{"formula": "otherwise pristine 2×1-reconstructed silicon (001) surface", "case": "band of the bend of GeH bonded to three Si (2 modes per cell) at the reacting site before the step Cl* + H* → HCl(g) (at neighbouring atoms of two dimers in one row (Si-Cl and Ge-H)), cell area 2.4 nm²", "xc": "r2SCAN+rVV10", "remark": "not checked against measurements; this method's intensities are noisy on Si and Ge, and weak ones by twofold or more", "IIR per cell (E ⊥ surface) [km/mol]": 0.1}
{"formula": "α-cristobalite SiO2(101) with 4.9 single silanols per nm²", "case": "band of the rock of CH3 bonded to Si (the higher in wavenumber of 2 such; 2 modes per cell) at the reacting site after the step O-H* + SiMe2(NMe2)2 → O-SiMe2(NMe2)* + HNMe2, 1.6 nm² cell", "xc": "PBEsol", "remark": "not checked against measurements; the product may have lower forms", "IIR per cell (E ⊥ surface) [km/mol]": 23}
{"formula": "β-Si3N4(0001) with 6.0 NH2 and 6.0 NH per nm²", "case": "band of the antisymmetric N-H stretch of hydrogen-bonded NH2 bonded to Si (one mode per cell) at the reacting site after the step N-H* + MoF6 → N-MoF5* + HF, 1.5 nm² cell", "xc": "r2SCAN+rVV10", "remark": "not checked against measurements; the product may have lower forms", "IIR per cell (E ⊥ surface) [km/mol]": 11}